Calculated properties

At the DFT-PBEsol level, a Ru monomer at a triangular-microfacet B step of Ru(0001) with every third edge atom replaced by Mn (remark: the same calculation in r2SCAN+rVV10 missed its lab check on barriers; functionals disagree on its spin; the added element's arrangement is assumed) shows an activation energy for adatom hopping along the foot of the step of 0.596 eV, an activation energy for hopping down over the step edge, starting at the upper edge of 0.809 eV, an ES barrier for descent by hopping, E_saddle(step) − E_saddle(terrace) of 0.181 eV, an Ea for step descent by exchange (initial state at the upper step edge) of 0.292 eV and an EES (exchange), descent saddle relative to terrace saddle of -0.337 eV.